DFT results

cubic scandium titanium oxide Sc2Ti2O7 (Fd-3m) was studied in r2SCAN, where its volume per atom equals 11 A^3/atom. Hf5Sn2C3 (R-3m) was studied in r2SCAN, where its volume per atom equals 16 A^3/atom. Within r2SCAN+U, Sr16Mn7RhMo8O48 (P1) is found to have a volume per atom of 13 A^3/atom. La3MgN (Pm-3m) was studied in r2SCAN+rVV10, where its volume per atom equals 28 A^3/atom.